## HoScMg (Pnma), (013) surface
DFT-PBEsol results
work function: 3.54 eV

## Mg2Ga (Pnma), (100) surface
DFT (r2SCAN) results
work function: 3.37 eV

## tetragonal ZrGeAs (P4/nmm), (0 0 1)-oriented surface
DFT (r2SCAN) results
work function: 5.09 eV

## rhombohedral Zr2BS (R-3m), (10-17)-oriented surface
DFT (r2SCAN) results
work function: 3.86 eV